r2SCAN+rVV10//rev-vdW-DF2 gives the reaction C2H4* + O* → CH2CH* + OH* on Mo(111) (remark: not checked against measurements) a reaction energy for separately adsorbed reactants and products of 0.52 eV. optB88-vdW//r2SCAN+rVV10 gives the reaction TaCl5 → TaCl4* + Cl* on clean (0001) facet of Ru (1.01 nm² periodic slab model) (remark: not checked against measurements) a ΔE_rxn (separated reactants → adsorbed products, surface annealed) of -4.01 eV. HSE06-D3(BJ)//r2SCAN+rVV10 predicts that the reaction O-H* + Ru(acac)3 → O-Ru(acac)2* + Hacac (Ru(acac)3 = tris(acetylacetonato)ruthenium) at a full inhibitor layer of (dimethylamino)trimethylsilane (bound by SiMe3(NMe2) + H* → SiC3H9* + C2H7N; 2.8 per nm²), less one molecule per cell, on OH-terminated amorphous SiO2 (4.1 OH nm⁻²) (1.45 nm² periodic slab model) (remark: not checked against measurements; one patch of a glass that a learned potential made; the slab has a lower form) has an energy of the adsorbed products relative to the separated reactants of 0.16 eV and a reaction energy from the separated reactants to the separated products of 0.40 eV.